First-principles data

amorphous ternary oxide containing indium and zinc in a mole ratio of 1 to 3, O atom (of those within 4 Å) whose 1s level changes most at interstitial H (charge -1)
functional: LAK ΔSCF on r2SCAN geometries
remark: not checked against measurements; a learned potential made the glass; some sites may ionize in a larger cell; some sites aren't minima in HSE06; some sites include a lasting rearrangement of the glass; most sites probably have a lower form
scatter (1σ) of the core-level O 1s binding-energy shift (over 28 sites): 0.34 eV